Task: estimate the r2SCAN on HSE06 geometries result for a defect pair of a carbon vacancy and a phosphorus-on-silicon substitution (V(C)–P(Si)) in 4H-carborundum (4H polytype, charge +2, spin 1/2, on the quasi-cubic site of C and the quasi-cubic site of Si, about C3v symmetry, nucleus: C with 4 Si at 1.87 to 1.89 Å, 4.34 Å from the atom with the most spin, mean of 6 alike).
Answer: net spin on the atom (in its Voronoi cell) 0.006 electrons

Task: estimate the DD-PBE0 on HSE06 geometries result for a substitutional chlorine dopant (Cl(Si)) in diamond cubic elemental silicon [Fd-3m, #227] (charge +2, spin 1/2, about C2v symmetry, nucleus: Si with 3 Si at 2.33 to 2.35 Å and 1 Cl at 2.47 Å, 4.42 Å from the atom with the most spin, mean of 2 alike).
Answer: net spin on the atom (in its Voronoi cell) 0.078 electrons

Task: estimate the DD-PBE0 on HSE06 geometries result for tantalum in an interstitial position (Ta(i)) in monoclinic hafnium(IV) oxide (charge 0, spin 1/2, about C1 symmetry, nucleus: Hf with 7 O at 2.12 to 2.26 Å and 1 Ta at 2.64 Å, 2.64 Å from the atom with the most spin).
Answer: net spin on the atom (in its Voronoi cell) 0.200 electrons

Q: What does PBEsol on HSE06 geometries give for Ge on Si's site next to a vacancy of N in beta-Si3N4 [P63/m] (charge 0, spin 1/2, on the N site with 3 Si at a mean 1.73 Å, about Cs symmetry, nucleus: Si with 3 N at 1.71 to 1.73 Å, 3.25 Å from the atom with the most spin)?
A: The net spin on the atom (in its Voronoi cell) is 0.217 electrons.